{"formula": "Sc4NS", "sg": "C2/m", "case": "P substituting for S, 1 in 6", "xc": "DFT-r2SCAN", "ΔE_sub [eV]": 1.01}
{"formula": "hexagonal LiO", "case": "Pb atom occupying a Li lattice site (site 1 of 2), 1 in every 36 substituted", "xc": "OFR2", "remark": "doubtful: it includes the strain energy of another functional's geometry", "ΔE_sub [eV]": 5.05}
{"formula": "Mg3Pt12Ge", "sg": "P4/mmm", "case": "Cd substituting for Mg (site 1 of 2), 1 in 6", "xc": "SG4", "remark": "doubtful: it includes the strain energy of another functional's geometry", "ΔE_sub [eV]": 1.63}
{"formula": "AlScY2N4", "sg": "#12", "case": "Ti atom occupying an Y lattice site, 1 in every 8 substituted", "xc": "MS-B86bl", "remark": "doubtful: it includes the strain energy of another functional's geometry", "ΔE_sub [eV]": -0.09}
{"formula": "Pb5Ba3", "sg": "#63", "case": "As atom occupying a Pb lattice site (11-fold site), 1 in every 20 substituted", "xc": "MACE-MPA-0 (machine-learned potential)", "ΔE_sub [eV]": -0.30}
{"formula": "eulytite (Bi4Si3O12)", "case": "Zr atom occupying a Bi lattice site, 1 in every 8 substituted", "xc": "r²SCAN+D3(BJ)", "ΔE_sub [eV]": -3.49}
{"formula": "Hf4C2SbTe", "sg": "#187", "case": "N atom occupying a C lattice site, 1 in every 8 substituted", "xc": "DFT-HSE06", "ΔE_sub [eV]": -0.78}
{"formula": "Ti2CN", "sg": "#2", "case": "O atom occupying a C lattice site (site 1 of 2), 1 in every 6 substituted", "xc": "DFT-HSE06", "ΔE_sub [eV]": -3.09}
{"formula": "RbF2", "sg": "I4/mmm", "case": "O substituting for F, 1 in 16", "xc": "SevenNet-0 (machine-learned potential)", "ΔE_sub [eV]": 1.73}
{"formula": "PbTiO3", "sg": "C2/c", "case": "Sn substituting for Pb (site 2 of 2), 1 in 8", "xc": "PET-OMAD-S (machine-learned potential)", "ΔE_sub [eV]": -0.25}
{"formula": "ordered WS1.75Te0.25", "sg": "#6", "case": "Br atom occupying a S lattice site (site 6 of 7), 1 in every 28 substituted", "xc": "BEEF-vdW", "remark": "doubtful: it includes the strain energy of another functional's geometry", "ΔE_sub [eV]": 2.09}
{"formula": "TiNbWAl5", "sg": "P4/mmm", "case": "Zn substituting for Al (next to 6 Al, 2 Nb, 2 Ti and 2 W), 1 in 20", "xc": "DFT-HSE06", "remark": "doubtful: it includes the strain energy of another functional's geometry", "ΔE_sub [eV]": 0.19}
{"formula": "2H-NiBaO3", "case": "Nb atom occupying a Ni lattice site, 1 in every 6 substituted", "xc": "r²SCAN+rVV10", "ΔE_sub [eV]": -5.39}
{"formula": "Al3B2P5", "sg": "#160", "case": "Ga atom occupying an Al lattice site (site 2 of 3), 1 in every 9 substituted", "xc": "DFT-r2SCAN", "ΔE_sub [eV]": 0.30}
{"formula": "HfBa6O8", "sg": "#225", "case": "Ca atom occupying a Ba lattice site, 1 in every 12 substituted", "xc": "DFT-r2SCAN", "ΔE_sub [eV]": -0.22}
{"formula": "SnTe2", "sg": "#186", "case": "S atom occupying a Te lattice site (site 1 of 2), 1 in every 16 substituted", "xc": "rVV10", "remark": "doubtful: it relaxed to a cell whose proportions differ from the given one's by over 8%", "ΔE_sub [eV]": -0.27}
{"formula": "Sn4TaTi", "sg": "#140", "case": "Zr atom occupying a Ta lattice site, 1 in every 4 substituted", "xc": "PET-OMAD-S (machine-learned potential)", "ΔE_sub [eV]": -0.58}
{"formula": "orthorhombic perovskite TiBaO3", "case": "Y atom occupying a Ba lattice site, 1 in every 8 substituted", "xc": "DFT-HSE06", "remark": "doubtful: a missing or small moment may come from starting with too little spin, or none", "ΔE_sub [eV]": 0.05}
{"formula": "ordered Mg0.75Zn0.25Se", "sg": "#215", "case": "Sb atom occupying a Se lattice site, 1 in every 16 substituted", "xc": "DFT-PBEsol", "ΔE_sub [eV]": 3.24}
{"formula": "Pd2Ge", "sg": "#157", "case": "Pb atom occupying a Ge lattice site (site 1 of 2), 1 in every 9 substituted", "xc": "DFT-PBEsol", "ΔE_sub [eV]": 1.89}
{"formula": "SnCaN2", "sg": "#122", "case": "O atom occupying a N lattice site, 1 in every 16 substituted", "xc": "MACE-MPA-0+D3(BJ) (machine-learned potential)", "ΔE_sub [eV]": -2.21}
{"formula": "W2V5Ti", "sg": "#139", "case": "Hf atom occupying a Ti lattice site, 1 in every 4 substituted", "xc": "GAM", "remark": "doubtful: it includes the strain energy of another functional's geometry", "ΔE_sub [eV]": 0.67}
{"formula": "Al2Pd5Y", "sg": "#69", "case": "Sn atom occupying an Al lattice site, 1 in every 8 substituted", "xc": "r²SCAN+rVV10", "ΔE_sub [eV]": 1.40}
{"formula": "tetragonal AlPt3", "sg": "#127", "case": "Zn atom occupying a Pt lattice site (site 2 of 3), 1 in every 24 substituted", "xc": "OFR2", "remark": "doubtful: it includes the strain energy of another functional's geometry", "ΔE_sub [eV]": -0.40}
{"formula": "LuYO3", "sg": "#8", "case": "N atom occupying an O lattice site (site 7 of 9), 1 in every 18 substituted", "xc": "DFT-HSE06", "ΔE_sub [eV]": 5.94}
{"formula": "Ga5InN3As3", "sg": "#156", "case": "C atom occupying a N lattice site (site 1 of 3), 1 in every 12 substituted", "xc": "DFT (LDA)", "remark": "doubtful: it includes the strain energy of another functional's geometry", "ΔE_sub [eV]": 2.01}
{"formula": "YInO3", "sg": "P63cm", "case": "Tl substituting for In, 1 in 6", "xc": "DFT-r2SCAN", "ΔE_sub [eV]": 2.66}
{"formula": "PdRh7", "sg": "#225", "case": "Li atom occupying a Pd lattice site, 1 in every 4 substituted", "xc": "OFR2", "remark": "doubtful: it includes the strain energy of another functional's geometry", "ΔE_sub [eV]": -0.47}
{"formula": "InAlScYN4", "sg": "#8", "case": "C atom occupying a N lattice site (next to 2 Al, 1 In, 1 Sc and 2 Y), 1 in every 16 substituted", "xc": "MACE-MPA-0 (machine-learned potential)", "ΔE_sub [eV]": 2.82}
{"formula": "BaSi4O9", "sg": "P-6c2", "case": "Zn substituting for Si (6-fold site), 1 in 8", "xc": "DFT-PBEsol", "ΔE_sub [eV]": 8.43}
{"formula": "cubic pyrochlore Nb2Ca2O7", "case": "Cu atom occupying a Ca lattice site, 1 in every 8 substituted", "xc": "DFT-r2SCAN", "ΔE_sub [eV]": 6.28}
{"formula": "tetragonal MoSrO4", "case": "Gd atom occupying a Mo lattice site, 1 in every 4 substituted", "xc": "DFT-r2SCAN", "remark": "doubtful: it includes the strain energy of another functional's geometry", "ΔE_sub [eV]": 5.01}